Relaxed structures from a DFT study of these cases:
- a Ga vacancy with added H near the interface of amorphous HfO2 on amorphous InGaZnO4
- a Ga vacancy near the interface of amorphous HfO2 on amorphous InGaZnO4

They can include metastable forms and reference structures, such as a clean host or a free molecule. Learned potentials proposed many of the starting structures, and made any amorphous part.

A periodic cell (Ga19HHf40In20O160Zn20, charge -2), relaxed in r2SCAN:
260
Lattice="11 0 0 0 11 0 0 0 26.3517" pbc="T T T"
O 7.864 1.05 0.064
O 6.02 8.378 0.115
In 1.694 9.296 0.258
O 5.164 0.081 0.45
O 4.346 5.685 0.441
Ga 0.819 4.329 0.703
O 3.414 8.256 0.666
In 9.54 2.11 0.926
O 10.309 5.558 0.86
Zn 5.205 2.014 1.01
O 0.173 7.932 1.143
O 7.58 9.784 1.538
Zn 6.931 7.463 1.601
O 7.133 5.399 1.707
In 4.843 9.568 1.813
In 1.845 1.05 1.883
In 9.652 9.541 1.882
O 0.713 10.283 1.858
O 0.684 2.828 1.96
O 1.792 5.366 1.973
Zn 7.25 0.605 2.089
O 3.612 2.18 2.184
Ga 8.955 5.505 2.236
In 3.606 6.596 2.189
O 8.735 7.442 2.309
O 6.582 2.415 2.368
Ga 0.631 6.778 2.516
O 9.18 3.653 2.647
O 9.238 0.833 2.669
O 3.187 10.495 2.743
O 5.313 7.747 2.788
Zn 2.933 3.793 2.906
Zn 6.166 4.191 2.982
O 1.976 7.842 3.129
O 5.807 10.863 3.406
O 4.468 4.92 3.487
O 10.418 5.924 3.639
Ga 1.661 9.652 3.564
Zn 4.199 0.958 3.712
In 0.055 3.826 3.782
Zn 8.153 2.429 3.896
O 10.258 9.28 3.93
O 1.179 0.649 4.083
O 1.939 4.027 4.56
O 7.598 6.007 4.551
In 9.076 7.608 4.562
In 10.181 0.315 4.664
In 5.712 7.209 4.768
Ga 6.785 10.4 4.871
O 6.725 3.29 5.004
O 3.595 6.858 5.017
O 7.232 8.667 4.981
O 8.147 0.688 5.231
O 10.139 2.633 5.187
O 2.291 9.592 5.324
O 3.711 1.806 5.368
In 3.561 4.845 5.573
Ga 7.192 4.818 5.907
In 2.015 0.634 6.091
Zn 5.398 2.176 6.093
Ga 2.932 8.114 6.153
O 5.924 0.146 6.326
O 5.565 5.609 6.334
O 9.847 7.54 6.504
O 0.017 10.675 6.564
O 4.72 8.555 6.689
Ga 10.595 3.117 6.925
Ga 7.727 1.026 7.099
Zn 0.19 8.766 7.271
O 0.011 4.838 7.386
O 8.258 4.883 7.388
O 1.772 7.561 7.454
Ga 4.833 10.2 7.515
O 0.984 2.003 7.552
O 3.14 4.553 7.582
Ga 9.627 6.132 7.642
O 9.164 2.228 7.748
O 6.457 2.293 7.723
Zn 5.559 7.075 7.655
O 3.101 10.79 7.733
O 8.502 10.635 8.006
Zn 1.616 5.724 8.139
In 10.417 0.459 8.484
O 7.167 7.402 8.62
In 7.815 3.504 8.994
O 5.81 10.514 9.005
Zn 2.046 2.505 9.056
O 4.434 6.604 9.144
O 0.496 9.676 9.145
Ga 4.208 4.67 9.157
O 10.02 6.741 9.292
In 7.587 9.291 9.261
Ga 2.283 10.149 9.323
Zn 5.558 1.477 9.464
O 3.958 2.83 9.549
O 6.048 4.61 9.82
O 3.647 9.085 9.935
O 2.451 5.484 10.097
O 2.165 0.734 10.206
O 10.077 1.333 10.314
O 7.208 2.01 10.382
In 6.244 6.674 10.434
Ga 3.108 7.311 10.417
O 8.824 4.133 10.788
Ga 9.444 5.9 10.77
O 9.097 9.511 10.768
O 1.334 3.046 10.853
O 6.386 8.841 11.064
Ga 4.87 9.946 11.116
O 1.526 7.917 11.152
Ga 10.983 8.912 11.23
O 5.022 0.753 11.257
In 8.491 0.679 11.407
Zn 0.642 1.14 11.442
In 3.408 1.98 11.469
Ga 1.587 4.716 11.593
O 7.962 6.611 11.614
Zn 7.05 3.395 11.8
O 10.908 5.524 11.81
O 4.509 6.788 11.798
O 0.305 10.394 12.238
O 3.203 3.937 12.501
In 8.131 8.657 12.531
H 2.018 7.37 12.635
In 10.006 3.493 12.679
Ga 4.398 5.277 12.803
O 10.145 7.904 12.804
O 4.111 9.53 12.773
O 8.29 2.245 12.947
O 6.079 4.478 13.075
O 7.767 10.685 13.09
O 0.277 1.913 13.3
O 2.144 6.617 13.294
O 2.924 1.316 13.383
Zn 5.177 8.159 13.47
Zn 7.477 5.918 13.629
O 0.871 4.431 13.656
O 9.206 5.046 13.881
Hf 0.027 6.429 13.875
O 6.932 7.725 13.919
Zn 10.99 10.91 13.981
Hf 1.975 2.86 14.223
Zn 3.536 10.664 14.151
O 4.301 5.645 14.612
Hf 7.813 0.999 14.678
O 6.167 2.327 15.137
O 1.088 7.939 15.137
O 9.467 0.09 15.287
O 4.427 8.267 15.331
Hf 5.486 4.204 15.394
Hf 2.872 6.974 15.386
O 9.097 2.547 15.63
O 0.994 10.884 15.624
O 3.62 2.998 15.684
O 7.156 5.286 15.68
O 10.365 6.048 15.796
O 1.022 2.501 15.901
O 6.538 10.871 15.875
Hf 9.066 4.508 16.035
O 3.95 10.773 15.998
O 2.026 5.287 16.153
Hf 4.94 1.355 16.512
Hf 10.528 1.281 16.616
Hf 5.674 9.146 16.685
Hf 1.006 9.388 16.888
O 7.354 8.07 16.958
O 2.324 7.699 17.302
Hf 2.081 3.411 17.4
O 10.876 4.17 17.437
O 5.417 4.286 17.382
Hf 0.602 6.22 17.435
O 10.58 8.006 17.414
O 10.457 10.518 17.842
O 8.315 4.677 17.888
O 4.982 7.405 17.865
O 6.045 1.495 18.143
Hf 6.607 6.107 18.055
O 9.414 1.912 18.232
O 3.606 2.223 18.175
Hf 8.855 8.666 18.223
O 2.27 10.157 18.258
O 1.135 1.902 18.467
O 5.102 9.91 18.54
O 2.093 5.052 18.697
O 7.925 10.384 18.679
Hf 3.482 8.466 19.014
Hf 5.268 3.224 19.213
Hf 9.824 3.769 19.19
O 7.991 7.109 19.219
O 10.57 5.954 19.284
Hf 9.584 0.418 19.597
Hf 2.565 0.784 19.562
O 5.761 5.306 19.688
Hf 6.294 0.201 19.815
O 1.608 7.742 19.786
O 9.874 8.738 20.064
O 6.853 2.547 20.256
O 4.558 1.265 20.359
Hf 1.329 5.707 20.433
O 0.432 0.105 20.548
O 8.615 4.734 20.467
O 2.974 9.921 20.599
O 9.666 2.191 20.701
O 0.406 3.948 20.713
O 4.225 7.581 20.68
O 4.113 3.803 20.788
Hf 9.208 6.647 20.869
O 8.084 0.166 21.002
Hf 0.698 9.084 21.063
O 2.242 1.902 21.311
O 5.965 9.858 21.475
Hf 4.632 5.7 21.572
Hf 0.352 2.172 21.822
Hf 7.59 3.578 21.789
O 0.086 6.926 21.794
O 7.898 7.761 21.904
O 2.518 5.905 22.023
Hf 4.131 9.194 22.242
Hf 4.094 2.3 22.297
O 6.457 5.194 22.27
Hf 7.886 9.727 22.417
O 2.02 8.663 22.605
O 10.051 9.496 22.602
O 4.015 0.202 22.828
O 8.86 5.475 22.835
O 6.138 2.434 22.898
O 5.043 7.358 23.106
O 4.106 4.254 23.207
O 8.738 2.783 23.273
O 0.577 0.758 23.442
O 0.389 3.34 23.493
Hf 1.486 6.935 23.463
Hf 7.199 6.679 23.569
O 8.487 0.052 24.044
O 7.204 8.728 24.132
O 3.216 2.088 24.278
Hf 9.662 4.365 24.344
Hf 10.377 10.378 24.396
O 3.92 9.246 24.504
O 6.094 0.281 24.559
Hf 7.287 1.965 24.566
O 0.051 5.978 24.601
O 2.908 6.318 24.722
Hf 4.095 0.219 24.859
O 5.844 5.801 24.893
O 0.581 8.59 24.909
Hf 1.164 2.033 24.972
Hf 3.953 4.324 25.167
O 8.456 6.362 25.226
Hf 4.546 7.398 25.31
O 8.155 3.623 25.557
O 5.508 3.045 25.741
Hf 7.242 10.006 25.793
O 10.778 0.768 25.926
O 10.691 3.295 25.914
Hf 10.117 7.237 25.879
O 9.27 9.223 25.934
O 2.203 3.671 25.993
O 2.353 0.359 26.103
Zn 6.757 4.771 26.279

A periodic cell (Ga19HHf40In20O160Zn20, charge +1, net moment 1 μB), relaxed in r2SCAN:
260
Lattice="11 0 0 0 11 0 0 0 26.3517" pbc="T T T"
O 7.966 1.103 0.021
O 6.04 8.454 0.101
In 1.668 9.397 0.294
O 4.358 5.766 0.357
O 5.196 0.18 0.465
O 3.402 8.353 0.635
Ga 0.796 4.346 0.715
O 10.295 5.583 0.792
In 9.644 2.049 0.975
Zn 5.17 2.105 1.038
O 0.118 7.961 1.224
O 7.655 9.816 1.494
O 7.144 5.428 1.625
Zn 6.871 7.458 1.577
In 4.856 9.649 1.797
O 0.65 2.8 1.948
Zn 7.261 0.647 2.018
In 1.905 1.093 1.969
O 1.751 5.4 1.991
In 3.568 6.651 2.043
In 9.655 9.489 1.977
O 0.747 10.299 1.965
Ga 8.964 5.515 2.141
O 3.631 2.282 2.307
O 6.616 2.479 2.318
O 8.618 7.409 2.427
O 9.169 3.683 2.604
Ga 0.625 6.819 2.618
O 9.219 0.865 2.741
O 5.231 7.81 2.753
O 3.258 10.581 2.824
Zn 6.16 4.23 2.897
Zn 3.008 3.955 2.993
O 2.032 7.826 3.212
O 5.859 10.956 3.314
O 4.556 5.119 3.371
O 10.36 5.925 3.644
Ga 1.807 9.664 3.619
Zn 4.291 1.084 3.807
Zn 8.134 2.427 3.839
In 10.988 3.826 3.756
O 10.096 9.215 4.036
O 1.22 0.557 4.186
O 1.854 4.011 4.538
In 8.834 7.536 4.609
In 10.166 0.257 4.669
In 5.478 7.002 4.653
Ga 6.655 10.302 4.825
O 7.264 5.9 4.894
O 6.734 3.11 5.03
O 6.977 8.544 4.973
O 10.109 2.511 5.108
O 8.087 0.45 5.302
O 3.566 6.441 5.361
O 2.42 9.47 5.381
O 3.668 2.095 5.499
In 3.304 4.41 5.92
O 5.396 10.982 5.993
In 2.079 0.545 6.138
Ga 7.025 4.537 6.129
Zn 5.465 1.998 6.159
Ga 2.842 7.888 6.214
O 9.631 7.447 6.547
O 0.062 10.582 6.592
Ga 10.654 3.051 6.801
O 4.618 8.255 6.825
O 5.345 4.82 6.977
Zn 0.054 8.687 7.007
Ga 7.953 0.904 7.096
O 0.008 4.79 7.143
Ga 4.714 10 7.377
O 1.045 1.947 7.484
O 8.262 4.643 7.474
O 1.567 7.558 7.463
Ga 9.555 5.954 7.591
O 6.627 2.012 7.697
O 9.311 2.111 7.695
Zn 5.556 6.819 7.664
O 3.033 10.643 7.844
O 2.821 4.546 7.95
O 8.62 10.505 8.061
Zn 1.304 5.843 8.396
In 10.541 0.438 8.474
O 7.219 7.148 8.583
Zn 2.205 2.833 8.742
Ga 4.723 4.287 8.803
O 5.82 10.254 8.765
O 4.159 2.523 9.086
In 8.109 3.231 9.145
In 7.512 9.108 9.108
Zn 5.674 1.163 9.321
O 4.581 6.187 9.271
O 10.277 6.305 9.258
O 0.433 9.608 9.34
Ga 2.253 10.068 9.425
O 6.378 4.367 9.809
O 3.422 8.804 10.112
O 10.057 1.402 10.214
O 7.207 1.806 10.387
O 1.885 6.104 10.412
O 1.998 0.507 10.495
In 6.44 6.371 10.466
Ga 3.45 7.002 10.47
O 1.672 3.132 10.62
O 8.832 9.465 10.743
Ga 9.614 5.731 10.838
O 9.005 4.005 10.933
O 6.213 8.534 10.939
O 4.95 0.452 11.038
Ga 10.678 9.432 11.043
In 3.455 1.835 11.224
H 0.875 7.352 11.241
Ga 4.768 9.69 11.189
In 8.547 0.616 11.436
Zn 0.54 1.457 11.469
Ga 1.52 4.669 11.561
O 8.188 6.637 11.599
Zn 6.527 3.122 11.758
O 4.595 3.445 11.755
O 0.382 7.931 11.864
O 4.513 6.519 11.96
O 10.933 5.402 12.207
O 10.544 10.791 12.296
In 7.792 8.598 12.48
O 3.924 9.373 12.798
Ga 4.386 4.888 12.866
O 7.318 10.588 12.891
O 7.996 2.114 12.984
In 9.519 3.527 13.023
O 0.372 2.615 13.1
O 2.502 4.48 13.14
O 2.933 1.315 13.284
O 6.281 4.47 13.348
Zn 4.822 7.869 13.528
O 9.53 8.395 13.742
Hf 10.711 6.856 13.788
Zn 7.334 6.034 13.899
O 9.177 5.391 13.991
O 6.656 7.767 13.979
Zn 10.27 10.159 14.107
Zn 3.339 10.559 14.098
Hf 2.073 2.759 14.222
O 1.895 7.182 14.382
Hf 7.316 0.762 14.472
O 4.445 5.61 14.701
O 1.234 8.307 14.687
O 6.03 2.175 15.195
O 8.981 0.236 15.303
O 9.387 2.969 15.314
O 0.575 10.889 15.287
Hf 5.652 4.112 15.415
O 4.362 8.382 15.408
O 3.654 3.022 15.647
O 6.002 10.718 15.688
O 10.632 6.301 15.757
O 7.238 5.326 15.876
O 1.079 2.45 15.972
O 3.207 10.928 15.958
Hf 9.284 4.764 16.089
Hf 3.651 6.707 16.213
Hf 10.343 1.375 16.323
O 2.122 5.376 16.299
Hf 4.619 1.259 16.505
Hf 5.846 8.966 16.677
Hf 1.287 9.822 16.824
O 7.518 7.955 16.957
O 2.37 7.944 17.277
O 10.797 8.339 17.282
Hf 2.021 3.561 17.444
O 5.431 4.266 17.397
O 10.982 4.391 17.391
Hf 0.735 6.488 17.521
O 5.053 7.091 17.585
O 10.758 10.877 17.733
O 8.474 4.684 17.926
O 5.88 1.402 18.052
O 9.477 2.029 18.067
O 3.501 2.257 18.146
Hf 6.856 5.976 18.087
Hf 8.999 8.692 18.219
O 5.186 9.735 18.439
O 2.348 10.458 18.375
O 8.019 10.422 18.483
O 2.187 5.269 18.754
O 1.105 2.45 18.899
Hf 5.261 3.2 19.19
Hf 10.042 3.763 19.164
O 8.138 7.157 19.249
Hf 3.444 8.696 19.17
O 10.629 6.122 19.262
Hf 9.717 0.477 19.488
Hf 6.374 0.247 19.748
Hf 2.527 1.04 19.697
O 5.899 5.257 19.685
O 1.604 7.896 19.774
O 9.999 9.166 19.923
O 6.877 2.475 20.166
O 4.555 1.322 20.34
O 8.709 4.686 20.414
Hf 1.381 5.841 20.49
O 0.55 0.271 20.562
O 9.747 2.219 20.595
O 4.297 7.63 20.606
O 3.043 10.032 20.654
O 4.162 3.849 20.77
O 8.157 0.176 20.86
O 0.365 4.166 20.876
Hf 9.27 6.549 20.925
Hf 0.72 9.248 21.111
O 6.021 9.937 21.41
O 2.27 2.056 21.491
Hf 4.704 5.741 21.555
Hf 7.627 3.571 21.703
O 0.118 7.072 21.775
Hf 0.339 2.293 21.878
O 8.017 7.817 21.855
O 2.595 6.028 22.032
O 6.541 5.236 22.232
Hf 4.154 2.379 22.339
Hf 4.208 9.294 22.299
Hf 7.955 9.774 22.337
O 2.091 8.771 22.613
O 10.137 9.57 22.563
O 8.932 5.53 22.792
O 4.107 0.29 22.855
O 6.234 2.471 22.868
O 8.895 2.804 23.119
O 5.096 7.427 23.061
O 4.177 4.323 23.19
O 0.591 0.842 23.455
Hf 7.256 6.742 23.544
Hf 1.535 7.048 23.476
O 0.478 3.424 23.553
O 8.554 0.12 23.963
O 7.237 8.809 24.059
O 3.271 2.165 24.318
Hf 9.735 4.412 24.3
Hf 10.422 10.424 24.394
Hf 7.443 1.956 24.474
O 4.01 9.334 24.49
O 6.163 0.352 24.578
O 0.1 6.042 24.568
O 2.944 6.402 24.695
Hf 4.165 0.305 24.904
O 5.909 5.905 24.863
O 0.643 8.646 24.924
Hf 1.213 2.068 25.008
Hf 3.935 4.381 25.158
O 8.514 6.466 25.169
O 8.123 3.707 25.339
Hf 4.596 7.463 25.267
O 5.46 3.159 25.799
Hf 7.308 10.034 25.766
O 10.864 0.736 25.95
O 10.666 3.288 25.915
Hf 10.166 7.286 25.854
O 9.307 9.253 25.865
O 2.194 3.735 26.012
O 2.418 0.431 26.163
Zn 6.742 4.751 26.216

A periodic cell (Ga19HHf40In20O160Zn20, charge +4, net moment 2 μB), relaxed in HSE06:
260
Lattice="11 0 0 0 11 0 0 0 26.3517" pbc="T T T"
O 8.046 1.227 0.014
O 6.12 8.603 0.094
O 4.421 5.965 0.302
In 1.725 9.518 0.306
O 5.247 0.303 0.503
O 3.467 8.495 0.619
Ga 0.799 4.435 0.707
O 10.317 5.672 0.721
In 9.697 2.127 0.996
Zn 5.182 2.212 1.054
O 0.158 8.03 1.203
O 7.217 5.555 1.485
O 7.767 9.938 1.472
Zn 6.929 7.583 1.562
In 4.891 9.764 1.823
O 1.801 5.506 1.931
In 1.908 1.177 2.003
O 0.667 2.899 1.952
In 3.604 6.779 2.003
In 9.711 9.502 1.997
O 0.774 10.371 1.964
Zn 7.304 0.73 2.078
Ga 9.016 5.598 2.095
O 3.615 2.373 2.303
O 6.554 2.527 2.449
O 8.653 7.464 2.448
O 9.186 3.789 2.597
Zn 6.165 4.367 2.601
Ga 0.68 6.895 2.6
O 5.279 7.902 2.716
O 9.227 1.019 2.789
O 3.274 10.668 2.82
Zn 3.008 4.08 2.921
O 2.091 7.898 3.185
O 4.606 5.217 3.253
O 5.88 10.98 3.401
O 10.43 5.991 3.614
Ga 1.834 9.732 3.609
Zn 4.343 1.2 3.76
In 0.012 3.896 3.782
Zn 8.143 2.578 3.874
O 10.126 9.247 4.032
O 1.207 0.6 4.191
O 1.909 4.128 4.508
In 5.591 6.976 4.548
In 8.891 7.553 4.626
In 10.146 0.313 4.654
O 7.332 5.877 4.912
O 7.019 8.524 4.939
Ga 6.711 10.287 4.876
O 10.131 2.663 5.169
O 8.136 0.425 5.331
O 6.883 3.037 5.269
O 3.769 6.438 5.407
O 2.409 9.479 5.371
O 3.721 2.056 5.495
In 3.418 4.378 5.841
In 2.015 0.534 6.14
Ga 2.932 7.897 6.15
Zn 5.477 2.022 6.221
Ga 7.06 4.578 6.196
O 5.727 10.978 6.304
O 0.006 10.545 6.518
O 9.674 7.399 6.566
Ga 10.578 3.051 6.919
O 4.607 8.335 6.898
Zn 0.155 8.627 6.913
Ga 7.75 0.861 7.096
O 5.371 4.784 7.053
O 1.631 7.398 7.315
O 0.972 1.896 7.448
Ga 4.694 10.044 7.505
O 8.204 4.74 7.636
O 10.895 4.746 7.58
O 9.201 2.052 7.709
Ga 9.52 6.031 7.742
Zn 5.404 6.797 7.688
O 2.89 4.328 7.834
O 2.971 10.634 7.834
O 6.514 2.014 7.871
O 8.381 10.442 8.071
Zn 1.522 5.693 8.267
In 10.352 0.272 8.351
Zn 2.168 2.696 8.722
O 7.021 7.19 8.682
Ga 4.642 4.25 8.847
O 0.367 9.36 8.992
In 7.968 3.172 9.094
O 5.53 10.226 9.115
In 7.327 9.128 9.238
O 4.453 6.113 9.322
Ga 2.158 9.863 9.339
O 4.083 2.549 9.397
O 9.862 6.729 9.51
Zn 5.587 1.189 9.556
O 6.237 4.298 10.032
O 3.318 8.643 10.132
O 10.025 0.984 10.187
O 1.852 5.72 10.257
Ga 10.43 8.397 10.267
O 7.244 1.736 10.446
O 1.393 2.799 10.488
In 6.246 6.389 10.504
Ga 3.23 6.843 10.548
O 2.049 0.169 10.555
O 8.851 9.255 10.756
O 8.952 3.89 10.89
Ga 9.38 5.649 10.953
O 6.128 8.525 11.083
Ga 4.647 9.735 11.121
O 4.869 0.553 11.345
Zn 0.546 1.091 11.314
In 3.249 1.814 11.346
In 8.562 0.516 11.508
Ga 1.413 4.343 11.516
Zn 6.753 3.185 11.723
O 0.537 8.119 11.719
O 7.912 6.451 11.798
H 1.009 8.927 11.948
O 10.879 5.594 12.023
O 4.375 6.424 12.048
O 3.181 3.84 12.15
In 7.677 8.524 12.566
O 3.917 9.324 12.775
O 10.401 0.776 12.922
In 9.587 3.201 12.91
O 7.867 2.103 13.033
O 0.611 3.326 12.96
O 7.488 10.539 12.977
Ga 4.314 4.848 13.079
O 2.433 1.1 13.17
O 6.085 4.209 13.294
Zn 4.641 7.766 13.5
O 9.493 8.3 13.624
Hf 10.579 6.673 13.709
O 9.094 5.053 13.902
Zn 7.256 5.826 13.866
Zn 9.954 10.19 13.994
Zn 3.287 10.576 13.96
O 6.568 7.638 14.143
O 1.66 5.717 14.24
Hf 1.141 1.961 14.373
Hf 7.109 0.84 14.547
O 1.139 8.063 14.481
O 0.852 9.312 14.629
O 4.417 5.058 14.905
O 5.308 1.784 15.218
O 10.271 2.757 15.193
O 4.256 7.69 15.374
O 8.665 10.895 15.405
Hf 5.865 3.685 15.546
O 1.93 5.775 15.497
O 5.926 10.397 15.473
O 0.4 0.512 15.635
O 2.267 2.848 15.661
O 10.396 6.179 15.683
O 7.79 2.514 15.767
O 2.983 10.732 15.833
Hf 9.329 4.421 15.93
O 7.266 5.176 15.929
Hf 5.963 8.495 16.136
Hf 9.638 1.248 16.472
Hf 3.869 6.134 16.595
Hf 4.653 0.443 16.803
Hf 1.209 9.979 16.785
O 7.763 8.048 16.889
O 4.68 4.052 17.17
O 0.291 4.256 17.238
O 10.866 8.371 17.163
Hf 0.67 6.49 17.276
O 2.448 7.744 17.258
Hf 2.217 3.358 17.518
O 5.439 6.93 17.502
O 4.929 9.591 17.72
O 8.934 4.843 17.804
O 10.479 10.759 17.77
Hf 7.342 6.085 17.969
O 6.013 1.301 18.105
O 3.582 1.882 18.116
O 2.432 5.365 18.107
O 9.492 2.135 18.244
Hf 9.12 8.956 18.151
O 2.332 10.399 18.341
O 8.082 10.616 18.668
O 1.214 2.282 18.856
Hf 3.467 8.616 18.925
Hf 5.371 3.136 19.084
Hf 10.373 3.847 19.125
O 6.394 4.844 19.086
O 10.94 6.145 19.144
O 8.43 7.287 19.194
Hf 9.898 0.582 19.653
O 1.627 8.13 19.732
Hf 2.712 0.92 19.765
Hf 6.663 0.497 19.949
O 3.857 6.889 20.025
O 10.03 9.277 19.978
O 7.047 2.509 20.198
O 8.982 4.748 20.332
Hf 1.775 6.119 20.264
O 4.734 1.421 20.405
O 3.546 9.983 20.467
O 0.776 0.246 20.586
O 0.828 4.293 20.645
O 10.061 2.369 20.654
O 4.386 3.967 20.671
Hf 9.48 6.62 20.848
O 8.416 0.363 21.061
Hf 0.714 9.281 21.144
O 2.48 2.107 21.449
O 6.227 10.042 21.415
Hf 7.782 3.748 21.653
Hf 4.623 5.799 21.692
O 0.297 7.131 21.661
O 8.208 7.873 21.815
Hf 0.615 2.561 21.883
O 6.601 5.393 22.006
O 2.564 6.011 22.089
Hf 4.326 2.49 22.319
Hf 4.348 9.527 22.321
Hf 8.119 9.808 22.361
O 2.247 8.887 22.519
O 10.255 9.582 22.639
O 8.985 5.556 22.688
O 5.108 7.596 22.726
O 4.25 0.45 22.878
O 6.381 2.629 22.853
O 9.009 2.94 23.096
O 4.245 4.403 23.186
Hf 7.355 6.828 23.413
Hf 1.616 7.171 23.438
O 0.672 1.007 23.454
O 0.604 3.618 23.558
O 8.654 0.176 23.986
O 7.271 8.876 24.011
O 3.353 2.279 24.326
Hf 9.794 4.54 24.299
Hf 7.608 2.035 24.409
Hf 10.546 10.55 24.417
O 0.176 6.189 24.506
O 4.122 9.48 24.48
O 6.252 0.501 24.61
O 3.051 6.56 24.633
O 5.939 6.117 24.72
O 0.749 8.781 24.931
Hf 4.251 0.454 24.953
Hf 1.292 2.174 25.022
O 8.621 6.52 25.033
Hf 3.924 4.539 25.171
O 8.148 3.813 25.27
Hf 4.67 7.637 25.291
Hf 10.232 7.399 25.802
O 9.374 9.326 25.812
Hf 7.41 10.154 25.752
O 5.405 3.407 25.924
O 10.694 3.359 25.89
O 10.955 0.827 25.973
O 2.219 3.868 26.013
Zn 6.785 4.919 26.059
O 2.485 0.545 26.17
